First-principles data

With r2SCAN+U, we obtain for Mg₂CoO₄ [P4₁22] a ΔHf of -2.15 eV per atom.
With a test of r2SCAN+U's magnetic order (no splitting calculated), we obtain for Gd₂Mo₂O₇ [I4₁/a] (remark: not an altermagnet) a mean AM spin splitting at the HSE06 level of 0.000 eV.
Calculations on CsCr₃O₈ [P3̄] with r2SCAN+U (remark: the magnetic order is undecided) yield a net magnetic moment μ of 0.25 μB per atom.
With r2SCAN, we obtain for HfMoCo₄ZnAl [P4/mmm] a site magnetic moment (max.) of 1.36 μB, a saturation magnetization of 0.00 T, a Fermi-level spin polarization magnitude of 0.00 % and a FM stabilisation energy against the most favourable competing order of -59 meV per magnetic atom.
With G0W0@r2SCAN (with r2SCAN's spin-orbit coupling added), we obtain for BiAlO3 [P212121] a calculated smallest direct gap from G0W0 with spin-orbit coupling of 4.51 eV and a calculated G₀W₀+SOC gap difference Eg(direct) − Eg(fundamental) of 0.08 eV.
With r2SCAN, we obtain for LuThO₃F [R3̄m] a net magnetic moment μ of 0.00 μB per atom.
Calculations on NaCu₂O₂ [Pnma] with r2SCAN yield a K0 of 74 GPa.
Calculations on Cd₂BeO₃ [P6₃/mcm] with r2SCAN yield a ΔHf of -1.68 eV per atom.
Calculations on PtZrIrS5 [P3m1] with r2SCAN+rVV10 yield a ΔHf of -0.87 eV per atom.
With r2SCAN+rVV10, we obtain for Ag₃AlP₂ [I4̄2d] a volumetric mass density of 6.33 g/cm³, a formation energy ΔEcp relative to the most competing phases of 214 meV atom⁻¹ and a cohesive energy Ec of 3.43 eV per atom.
With r2SCAN, we obtain for Sc3RhB2 [Pbcm] a mean atomic volume of 15.0 Å³/atom.
Calculations on the NbVMn₄(100) surface [F4̄3m] (no spin) with PBEsol yield a specific surface energy of 3.44 J m⁻².